Compound & Case & Functional & Remark & C_Q (e²qQ/h) of ¹⁷O [MHz] & EFG asymmetry parameter η \\
\hline
low-density non-crystalline InGaZnO$_4$ (mass density 4.75 g/cm³) & O atom (bonded to 1 Ga and 2 Zn at 1.83 to 2.02 Å), no defects, quench #6 & DFT (r2SCAN) & such values missed their lab check; a learned potential made the glass & 4.66 & 0.48 \\